Simulation summary

Formula  Symmetry  Case  Theory  Result
AuTa₄  #87  (110) plane strained biaxially by -1%  DFT-r2SCAN  density of electronic states g(E) within roughly 0.2 eV on either side of the Fermi level 0.812 states/eV per atom; energy relative to the unstrained structure 2.931 meV per atom; mean biaxial stress (tension positive) -2.706 GPa
TlMgAs  #129  -  DFT-PBEsol  C11 72.12 GPa; C12 30.54 GPa; C13 27.45 GPa; C33 55.97 GPa; C44 -1.66 GPa